Simulation summary

According to HSE06 hybrid DFT, a (100)-oriented film of AgBS₂ (about 13 Å thick (on the ordered crystal's own axes)) has an ionization potential of 6.4 eV.

According to DFT (PBEsol), a (10-10)-oriented Ca₂SnTe₃ surface (P-3m1) (11.6 Å film) has a specific surface energy of 0.7 J m-2.

At the PET-OMat-S (machine-learned potential) level, a neutral Ir vacancy in Mg4IrCu3 (P4/mmm) (32-atom cell, from the pure elements) shows an E_f of 1.0 eV.

At the MS0 level, Ni3Sn-type Ni₃In shows an electronic density of states near the Fermi level (within about 0.2 eV) of 0.548 states/eV per atom, a spin polarization near EF of -25.52 % and a largest local magnetic moment (spin contribution) of 0.521 μB.

According to GAM, Sc2TeSe (R-3m) has an electronic density of states near the Fermi level (within about 0.2 eV) of 0.588 states/eV per atom and an average Fermi velocity of 3.147 10⁵ m/s.

At the DFT (PBEsol) level, Heusler LiRhGa₂ shows an electronic density of states near the Fermi level (within about 0.4 eV) of 0.364 states/eV per atom.

At the DFT (PBEsol) level, a (110)-oriented CrMn₂Ni surface (P4/mmm) (4.1 Å film) (remark: doubtful) shows a WF of 4.7 eV.

According to r2SCAN+D4, a (110)-oriented BeCN₂ surface (I-42d) (10.9 Å film) has an ionization potential of 6.8 eV.

At the DFT (PBEsol) level, Ca₃MgPd₈ (P1) shows an electronic density of states near the Fermi level (within about 0.4 eV) of 0.538 states/eV per atom.

At the r2SCAN+D3(BJ) level, the S_Se defect (6-fold site) in Sb₂Se₂Te (R3m) (1 in 14) shows a substitution energy of -0.1 eV.

At the DFT-LDA level, Ge substituting for Ti in C15 TiCo2 (Fd-3m) (1 in 8) shows an electronic density of states near the Fermi level (within about 0.4 eV) of 1.335 states/eV per atom, a cell spin magnetic moment of 0.000 μB and a largest local magnetic moment (spin contribution) of 0.000 μB.

At the r2SCAN meta-GGA level, Sc4SeS3 (Cmmm) shows a cell parameter a of 7.482 Å, a b-axis lattice constant of 10.55 Å and a lattice parameter c of 3.721 Å.